First-principles data

triclinic O20 Sr5 Ta6 in P-1 by r2SCAN+rVV10 -> mean surface energy of the equilibrium shape 1.03 J/m², share of the equilibrium shape on its main form of face 45 %, flatness of the equilibrium shape 2.11, elongation of the equilibrium shape 1.02, sphericity of the equilibrium shape 0.83, formation energy of a 5 nm particle -3.221 eV per atom
TiO2-II by r2SCAN -> mean surface energy of the equilibrium shape 1.09 J/m², share of the equilibrium shape on its main form of face 54 %, flatness of the equilibrium shape 1.09, elongation of the equilibrium shape 1.07, sphericity of the equilibrium shape 0.94, formation energy of a 5 nm particle -3.230 eV per atom [observed: TiO2 (rutile, P42/mnm): mean surface energy = 2.2 J/m² (calorimetry)]
tetragonal Gd1 O4 Rb1 Ti1 in P-421m by r2SCAN -> mean surface energy of the equilibrium shape 0.34 J/m², share of the equilibrium shape on its main form of face 78 %, flatness of the equilibrium shape 6.12, elongation of the equilibrium shape 1, sphericity of the equilibrium shape 0.55, formation energy of a 5 nm particle -3.152 eV per atom
monoclinic Ge1 O14 Ta2 Zr4 in C2/c by r2SCAN -> mean surface energy of the equilibrium shape 0.56 J/m², share of the equilibrium shape on its main form of face 67 %, flatness of the equilibrium shape 3.9, elongation of the equilibrium shape 1.1, sphericity of the equilibrium shape 0.66, formation energy of a 5 nm particle -3.192 eV per atom
emplectite (BiCuS2) by r2SCAN+D4 -> mean surface energy of the equilibrium shape 0.47 J/m², share of the equilibrium shape on its main form of face 26 %, flatness of the equilibrium shape 1.16, elongation of the equilibrium shape 1.12, sphericity of the equilibrium shape 0.93, formation energy of a 5 nm particle -0.288 eV per atom
monoclinic Br3 Tb2 in C2/m by r2SCAN+rVV10 -> mean surface energy of the equilibrium shape 0.26 J/m², share of the equilibrium shape on its main form of face 45 %, flatness of the equilibrium shape 1.62, elongation of the equilibrium shape 2.85, sphericity of the equilibrium shape 0.73, formation energy of a 5 nm particle -1.692 eV per atom
Zr4N5 in I4/m by r2SCAN -> mean surface energy of the equilibrium shape 1.27 J/m², share of the equilibrium shape on its main form of face 59 %, flatness of the equilibrium shape 1, elongation of the equilibrium shape 1.04, sphericity of the equilibrium shape 0.84, formation energy of a 5 nm particle -1.640 eV per atom
monoclinic Cl5 Rb1 Zr4 in P21/m by r2SCAN+rVV10 -> mean surface energy of the equilibrium shape 0.25 J/m², share of the equilibrium shape on its main form of face 77 %, flatness of the equilibrium shape 5.92, elongation of the equilibrium shape 1.13, sphericity of the equilibrium shape 0.54, formation energy of a 5 nm particle -1.599 eV per atom
monoclinic Bi2 Ge3 Te6 in C2/m by r2SCAN+D4 -> mean surface energy of the equilibrium shape 0.29 J/m², share of the equilibrium shape on its main form of face 33 %, flatness of the equilibrium shape 1.47, elongation of the equilibrium shape 1.35, sphericity of the equilibrium shape 0.86, formation energy of a 5 nm particle -0.021 eV per atom
monoclinic F14 K2 Mg4 Ti1 in C2/m by r2SCAN -> mean surface energy of the equilibrium shape 0.30 J/m², share of the equilibrium shape on its main form of face 60 %, flatness of the equilibrium shape 2.72, elongation of the equilibrium shape 1.54, sphericity of the equilibrium shape 0.72, formation energy of a 5 nm particle -3.653 eV per atom
orthorhombic Cu1 In5 Ni35 Ta5 Te4 in Amm2 by r2SCAN -> mean surface energy of the equilibrium shape 0.60 J/m², share of the equilibrium shape on its main form of face 78 %, flatness of the equilibrium shape 7.27, elongation of the equilibrium shape 1.01, sphericity of the equilibrium shape 0.52, formation energy of a 5 nm particle -0.075 eV per atom
hexagonal Er1 Si1 Zn1 in P63/mmc by r2SCAN -> mean surface energy of the equilibrium shape 1.34 J/m², flatness of the equilibrium shape 1.09, elongation of the equilibrium shape 1, sphericity of the equilibrium shape 0.93, formation energy of a 5 nm particle -0.488 eV per atom
orthorhombic Ni1 Sc1 in Cmcm by r2SCAN -> mean surface energy of the equilibrium shape 1.45 J/m², share of the equilibrium shape on its main form of face 37 %, flatness of the equilibrium shape 1.08, elongation of the equilibrium shape 1.11, sphericity of the equilibrium shape 0.92, formation energy of a 5 nm particle -0.246 eV per atom
Ga3CrO6 in P-4m2 by r2SCAN+U (remark: with most of the surface rearranged) -> mean surface energy of the equilibrium shape 0.89 J/m², share of the equilibrium shape on its main form of face 53 %, flatness of the equilibrium shape 1.79, elongation of the equilibrium shape 1, sphericity of the equilibrium shape 0.77, formation energy of a 5 nm particle -2.123 eV per atom
cubic Bi1 S3 Tm1 in P213 by r2SCAN+rVV10 (remark: with most of the surface rearranged) -> mean surface energy of the equilibrium shape 0.70 J/m², share of the equilibrium shape on its main form of face 45 %, flatness of the equilibrium shape 1, elongation of the equilibrium shape 1, sphericity of the equilibrium shape 0.96, formation energy of a 5 nm particle -1.226 eV per atom
trigonal Cu2 K1 Na2 Ni4 Sn6 Zr5 in P3m1 by r2SCAN+rVV10 -> mean surface energy of the equilibrium shape 0.41 J/m², share of the equilibrium shape on its main form of face 80 %, flatness of the equilibrium shape 7.05, elongation of the equilibrium shape 1, sphericity of the equilibrium shape 0.52, formation energy of a 5 nm particle -0.386 eV per atom